MoO₂Cl₂* → MoO₂Cl* + Cl* on Mo-precovered, Si-terminated Mo₃Si(110) (17.7 Mo/nm²), slab area 1.35 × 10⁻¹⁴ cm² per cell / rev-vdW-DF2 (remark: this method missed its lab check on clean surfaces' barriers) / TS energy vs. gas-phase reactant: -7.31 eV
the gas-phase ligand exchange WHCl4 + SiH4 → WH2Cl3 + SiH3Cl / transition-state theory with Eckart tunneling on ωB97M-V//ωB97X-D3(BJ) (ωB97X-V for some structures) (remark: not checked against measurements; strong spin-orbit coupling is left out) / log10(k∞/k_coll) at 100 °C: -10.5 / log10(k∞/k_coll) at 200 °C: -9.2 / log10(k∞/k_coll) at 300 °C: -8.4 / log10(k∞/k_coll) at 400 °C: -7.8
In-Ga-Zn oxide (amorphous, 5:1:3 metal atomic ratio), Ga atom (bonded to 4 O at 1.81 to 1.89 Å) (the higher in coupling of 2 such), pristine structure from quench run 5 / r2SCAN with semicore states (remark: such values missed their lab check; a learned potential made the glass) / ⁷¹Ga quadrupolar coupling constant C_Q: -11.3 MHz
Ti₂AlN (No. 194), oxygen trapped by the titanium vacancy, O coordinated by 3 Al and 1 Ti / PBEsol on rescaled r2SCAN geometries (remark: not checked against measurements) / interstitial O–vacancy binding energy without zero-point correction (positive = attractive): 0.13 eV / O–vacancy binding energy (relative to interstitial O, positive for attraction, with r2SCAN ZPE correction): 0.12 eV